Simulation summary

Calculations on the water-solvated [NbO(C₂H₃O₂)(OH)₂(H₂O)] complex (distorted octahedral, singlet, ligand bound by 2 carboxyl O; ligand, in any protonation state: acetate) with ωB97M-V/SMD//B3LYP-D4 with no outer waters yield a Nb–O(carboxyl) Wiberg bond index of 0.34, a Wiberg bond order between Nb and the oxo ligand of 1.89, a Wiberg bond order of the Nb–hydroxide bond of 0.88 and a Nb–OH2 Wiberg bond index of 0.17.